Compound; Case; Functional; d_O-H [angstrom]; d_O-Hf [angstrom]; Surface–adsorbate O–Ga bond length [angstrom]; H···O hydrogen-bond length (as donor) [angstrom]
HfO2(-111) (monoclinic, hydroxylated, 2.3 terminal OH nm⁻² + 2.3 bridging OH nm⁻²); "surface O atom (bonded to H and Hf, and to Ga of the adsorbate; donating an H bond to O; level with the adsorbate-free surface's top heavy atom) beside intact adsorbed GaCl3, adsorbed at an areal density of 0.76/nm²"; r2SCAN+rVV10; 0.98; 2.17; 1.86; 1.91